First-principles data

Compound & Functional & Remark & Log10 of the desorption rate constant in s⁻¹ (200 °C) & Log10 of the desorption rate constant in s⁻¹ (300 °C) & Log10 of the desorption rate constant in s⁻¹ (400 °C) \\
\hline
Al(CH3)2Cl adsorbed on the Ru (0001) facet & detailed balance with unit sticking on optB88-vdW//rev-vdW-DF2 & the same calculation in rev-vdW-DF2 missed its lab check on binding energies; some starts fell apart, so it may be short-lived & -0.3 & 2.9 & 5.1 \\
CpH adsorbed on Al-terminated RuAl(100) & detailed balance with unit sticking on rev-vdW-DF2 & this method missed its lab check on binding energies & 2.3 & 5.0 & 6.9 \\